{"formula": "C₆H₈ClNO₃", "sg": "P2₁/c", "xc": "r2SCAN+rVV10", "electrons per atom (filled shells, N 2p)": 3.5, "band centre from the valence band top (filled shells, N 2p) [eV]": -6.53, "electrons per atom (filled shells, Cl 3p)": 5.7, "band centre from the valence band top (filled shells, Cl 3p) [eV]": -0.25}
{"formula": "Ba₃Bi₂O", "sg": "Pbam", "xc": "r2SCAN+rVV10", "electrons per atom (filled shells, Ba 5p)": 5.9, "band centre from the valence band top (filled shells, Ba 5p) [eV]": -13.40, "electrons per atom (filled shells, Bi 6s)": 1.8, "band centre from the valence band top (filled shells, Bi 6s) [eV]": -10.20, "electrons per atom (filled shells, Bi 6p)": 4.3, "band centre from the valence band top (filled shells, Bi 6p) [eV]": -1.60}
{"formula": "LaPd₃Se₄", "sg": "Pm3̄n", "xc": "r2SCAN", "electrons per atom (filled shells, La 5d)": 1.8, "electrons per atom (filled shells, La 4f)": 0.3, "band centre from the Fermi level (filled shells, La 4f) [eV]": -1.95, "electrons per atom (filled shells, Pd 4d)": 9.1, "band centre from the Fermi level (filled shells, Pd 4d) [eV]": -2.79, "electrons per atom (filled shells, Se 4p)": 4.4}
{"formula": "MgGa₂F₆", "sg": "C2/c", "xc": "r2SCAN", "electrons per atom (filled shells, Ga 4s)": 0.8, "band centre from the valence band top (filled shells, Ga 4s) [eV]": -4.44, "electrons per atom (filled shells, Ga 4p)": 0.9, "band centre from the valence band top (filled shells, Ga 4p) [eV]": -3.16, "electrons per atom (filled shells, F 2p)": 5.6, "band centre from the valence band top (filled shells, F 2p) [eV]": -3.74}